First-principles data

[r2SCAN] Mg6Pd2Ga [Immm]: unscreened plasma frequency = 4.45 eV, root mean square (RMS) electron velocity on the Fermi surface = 6.67 ×10⁵ m/s, figure of merit ρ0λ = 17.9 ×10⁻¹⁶ Ω m², smallest principal plasma frequency = 4.18 eV, maximum Drude plasma frequency = 4.65 eV, figure of merit ρλ along the optimal transport axis = 15.9 ×10⁻¹⁶ Ω m²
[r2SCAN] Hf₄CaN₅ [R3̄m]: unscreened plasma frequency = 5.74 eV, root mean square (RMS) electron velocity on the Fermi surface = 8.05 ×10⁵ m/s, figure of merit ρ0λ = 12.8 ×10⁻¹⁶ Ω m², smallest principal plasma frequency = 3.20 eV, maximum Drude plasma frequency = 6.66 eV, figure of merit ρλ along the optimal transport axis = 9.68 ×10⁻¹⁶ Ω m²
[r2SCAN] YPdPtAu [Pmmm]: unscreened plasma frequency = 3.11 eV, root mean square (RMS) electron velocity on the Fermi surface = 6.22 ×10⁵ m/s, figure of merit ρ0λ = 38.8 ×10⁻¹⁶ Ω m², smallest principal plasma frequency = 2.90 eV, maximum Drude plasma frequency = 3.44 eV, figure of merit ρλ along the optimal transport axis = 26.5 ×10⁻¹⁶ Ω m²
[r2SCAN] IrFe₇ [Im3̄m]: unscreened plasma frequency = 5.07 eV, root mean square (RMS) electron velocity on the Fermi surface = 4.00 ×10⁵ m/s, figure of merit ρ0λ = 10.3 ×10⁻¹⁶ Ω m², transport spin polarisation = 41 %
[r2SCAN] MgPdCu4 [F-43m]: unscreened plasma frequency = 6.31 eV, root mean square (RMS) electron velocity on the Fermi surface = 7.75 ×10⁵ m/s, figure of merit ρ0λ = 9.99 ×10⁻¹⁶ Ω m²
[r2SCAN] Mg4CuAg2 [R-3m]: unscreened plasma frequency = 6.10 eV, root mean square (RMS) electron velocity on the Fermi surface = 9.72 ×10⁵ m/s, figure of merit ρ0λ = 13.7 ×10⁻¹⁶ Ω m², smallest principal plasma frequency = 4.70 eV, maximum Drude plasma frequency = 6.70 eV, figure of merit ρλ along the optimal transport axis = 11.7 ×10⁻¹⁶ Ω m²
[r2SCAN] BiRh₆Mg₅ [Cmmm]: unscreened plasma frequency = 4.99 eV, root mean square (RMS) electron velocity on the Fermi surface = 6.54 ×10⁵ m/s, figure of merit ρ0λ = 13.7 ×10⁻¹⁶ Ω m², smallest principal plasma frequency = 4.95 eV, maximum Drude plasma frequency = 5.01 eV, figure of merit ρλ along the optimal transport axis = 13.3 ×10⁻¹⁶ Ω m²
[r2SCAN] Ga₂AuIrSr [P4/nmm]: unscreened plasma frequency = 4.66 eV, root mean square (RMS) electron velocity on the Fermi surface = 5.96 ×10⁵ m/s, figure of merit ρ0λ = 14.3 ×10⁻¹⁶ Ω m², smallest principal plasma frequency = 3.80 eV, maximum Drude plasma frequency = 5.03 eV, figure of merit ρλ along the optimal transport axis = 12.0 ×10⁻¹⁶ Ω m²
[r2SCAN] Sn₂CuPd₆ [P4₂/mnm]: unscreened plasma frequency = 5.26 eV, root mean square (RMS) electron velocity on the Fermi surface = 6.35 ×10⁵ m/s, figure of merit ρ0λ = 12.7 ×10⁻¹⁶ Ω m², smallest principal plasma frequency = 4.88 eV, maximum Drude plasma frequency = 5.44 eV, figure of merit ρλ along the optimal transport axis = 12.6 ×10⁻¹⁶ Ω m²
[r2SCAN] CuPt₂YSi₂ [P3̄m1]: unscreened plasma frequency = 6.05 eV, root mean square (RMS) electron velocity on the Fermi surface = 7.11 ×10⁵ m/s, figure of merit ρ0λ = 10.5 ×10⁻¹⁶ Ω m², smallest principal plasma frequency = 3.19 eV, maximum Drude plasma frequency = 7.05 eV, figure of merit ρλ along the optimal transport axis = 8.06 ×10⁻¹⁶ Ω m²
[r2SCAN] skutterudite Ru₄YP₁₂: unscreened plasma frequency = 1.61 eV, root mean square (RMS) electron velocity on the Fermi surface = 2.32 ×10⁵ m/s, figure of merit ρ0λ = 51.9 ×10⁻¹⁶ Ω m²
[r²SCAN+rVV10] Bi₂AuCa [I4/mmm]: unscreened plasma frequency = 4.66 eV, root mean square (RMS) electron velocity on the Fermi surface = 6.87 ×10⁵ m/s, figure of merit ρ0λ = 16.9 ×10⁻¹⁶ Ω m², smallest principal plasma frequency = 3.90 eV, maximum Drude plasma frequency = 5.00 eV, figure of merit ρλ along the optimal transport axis = 15.1 ×10⁻¹⁶ Ω m²
[r2SCAN] IrRuTiMg [F4̄3m]: unscreened plasma frequency = 5.46 eV, root mean square (RMS) electron velocity on the Fermi surface = 5.01 ×10⁵ m/s, figure of merit ρ0λ = 8.92 ×10⁻¹⁶ Ω m²
[r2SCAN] In₃PtNb₁₂ [Pmmm]: unscreened plasma frequency = 2.63 eV, root mean square (RMS) electron velocity on the Fermi surface = 2.02 ×10⁵ m/s, figure of merit ρ0λ = 16.2 ×10⁻¹⁶ Ω m², smallest principal plasma frequency = 2.04 eV, maximum Drude plasma frequency = 3.18 eV, figure of merit ρλ along the optimal transport axis = 12.0 ×10⁻¹⁶ Ω m²
[r²SCAN+rVV10] Sn₅AuTe₄ [I4/mmm]: unscreened plasma frequency = 4.08 eV, root mean square (RMS) electron velocity on the Fermi surface = 8.00 ×10⁵ m/s, figure of merit ρ0λ = 25.7 ×10⁻¹⁶ Ω m², smallest principal plasma frequency = 3.99 eV, maximum Drude plasma frequency = 4.25 eV, figure of merit ρλ along the optimal transport axis = 22.1 ×10⁻¹⁶ Ω m²
[r2SCAN] Zn₂La₃ [P4/mmm]: unscreened plasma frequency = 3.34 eV, root mean square (RMS) electron velocity on the Fermi surface = 3.64 ×10⁵ m/s, figure of merit ρ0λ = 18.5 ×10⁻¹⁶ Ω m², smallest principal plasma frequency = 1.61 eV, maximum Drude plasma frequency = 3.93 eV, figure of merit ρλ along the optimal transport axis = 13.6 ×10⁻¹⁶ Ω m²